{"formula": "AgGaTeS", "sg": "Cc", "xc": "r2SCAN", "highest principal lattice thermal conductivity (LTC) at 300 K from an r2SCAN phonon BTE calculation [W/m·K]": 1.21}
{"formula": "Zr2CuSi2", "sg": "C2/m", "xc": "r2SCAN", "magnetic moment [μB per atom]": 0.0}
{"formula": "Cd2SnSiP4", "sg": "I-4", "xc": "G0W0 from r²SCAN, with spin-orbit coupling where it matters, at 300 K", "G0W0 electron density-of-states effective mass [m0]": 0.15}
{"formula": "ScAlCO", "sg": "P6_3mc", "xc": "PBEsol, with HSE06's band energies", "acoustic scattering fraction of the p-type resistivity ρac/ρ (nearest 5%) [%]": 10, "hole transport lifetime τtr [fs]": 28, "hole mobility parallel to the c axis of a uniaxial crystal [cm² V⁻¹ s⁻¹]": 17, "hole mobility along the highest-mobility axis (full matrix elements) [cm² V⁻¹ s⁻¹]": 77, "thermopower magnitude at a hole density of 10¹⁸ cm⁻³ from the same model [μV/K]": 510, "hole DOS effective mass from the HSE06 band structure [m0]": 1.76}